Calculations on EuCd in Pnma with DFT (PBEsol) yield a D<sub>calc</sub> of 7.379 g/cm3, a mean nearest-neighbor separation of 3.162 Å, a lattice parameter along the a axis of 7.472 Å, a unit-cell edge length b of 5.034 Å, a length of lattice vector c of 6.326 Å and a mean distance d<sub>avg</sub> of the 9 nearest atoms from the Cd site of 3.254 Å.
Calculations on orthorhombic SnPtO<sub>4</sub> in Cmmm (+0.75% biaxial strain in the (100) plane) with SevenNet-l3i5 (machine-learned potential) yield a strain-induced change in total energy of 2.031 meV per atom and a mean in-plane stress σ<sub>∥</sub> (positive = tensile) of 3.533 GPa.